Computed values

We ran transition-state theory on ωB97M-V//r2SCAN+rVV10 on the reaction Si-H* + Ge2H6 → Si-GeH2(GeH3)* + H2 on dimerized (100) face of Si₀.₅Ge₀.₅ (2×1 reconstruction, every dimer atom singly H-terminated) (in-plane cell area 1.22 nm², pressure of the gas 10 Pa) (remark: r2SCAN+rVV10 missed its lab check on sticking probabilities; one random arrangement of the alloy; with estimated vibrations) and found that its log10 k_fwd (k_fwd in s⁻¹, adsorbed reactant) at 250 °C is -11.8. When the 12 O atoms (those within 4 Å of the defect) at an O vacancy (charge +2; the missing O was bonded to 2 In and 1 Ga; nearest metals In at 2.2 Å, In at 2.5 Å, Ga at 3.0 Å, Ga at 3.1 Å and In at 3.3 Å) in a-InGaZnO (In:Ga:Zn = 3:1:2) is calculated with DFT (r2SCAN) (remark: not checked against measurements; a learned potential made the glass; includes a lasting rearrangement of the glass; without the cell's charged background, about 0.2 eV higher per unit of positive charge), the average initial-state O 1s core-level binding energy shift relative to the same atoms in the defect-free structure is -0.03 eV.